Calculated properties

LaSbTe in P4/nmm, biaxial ε∥ = -1.6%, (110) plane by PET-OMat-S (machine-learned potential) -> strain energy Es 6.397 meV per atom, average in-plane stress (σxx + σyy)/2 (tensile > 0) -2.132 GPa
Sn2S3Te in Ima2, +3% shear strain between [100] and [001] by PBE -> strain energy Es 1.051 meV per atom, shear component of the stress tensor 0.420 GPa
Pb3Si5 in Pmm2, +0.5% uniaxial strain parallel to [100] by MACE-MPA-0 (machine-learned potential) -> strain energy Es 0.086 meV per atom, uniaxial stress (tension positive) 0.192 GPa
In2GaAlP4 in I-4, +1% biaxial strain in the (100) plane by PET-MAD-S 1.6 (machine-learned potential) -> strain energy Es 1.574 meV per atom, average in-plane stress (σxx + σyy)/2 (tensile > 0) 1.037 GPa
Ga3AsSb2 in Imm2, -2.4% uniaxial strain parallel to [100] by PBE -> strain energy Es 4.323 meV per atom, uniaxial stress (tension positive) -2.107 GPa
Co2Cu in P-3m1, biaxial ε∥ = -1%, (0001) plane by MEAM (force field) -> strain energy Es 2.352 meV per atom, average in-plane stress (σxx + σyy)/2 (tensile > 0) -3.398 GPa
Ta6CN2 in P312, biaxial ε∥ = -0.8%, (10-10) plane by PET-OMAD-S (machine-learned potential) -> strain energy Es 2.378 meV per atom, average in-plane stress (σxx + σyy)/2 (tensile > 0) -3.744 GPa
Si3C2Ge in Imm2, -3% biaxial strain in the (001) plane by r2SCAN (remark: doubtful) -> strain energy Es 22.30 meV per atom